Computed values

CaScSb (I4/mmm); DFT (PBEsol); mean density of states in a window of roughly ±0.4 eV centred on E$_{F}$ 1.018 states/eV per atom
La$_{4}$Ge$_{2}$As (I$\bar{4}$2d); r2SCAN+SOC; mean density of states in a window of roughly ±0.4 eV centred on E$_{F}$ 0.711 states/eV per atom
Cu$_{5}$Au$_{2}$Pd$_{4}$ (C2/m); r2SCAN+SOC; mean density of states in a window of roughly ±0.4 eV centred on E$_{F}$ 0.389 states/eV per atom
Hf4C2AsS (P-6m2); HISS; mean density of states in a window of roughly ±0.4 eV centred on E$_{F}$ 0.264 states/eV per atom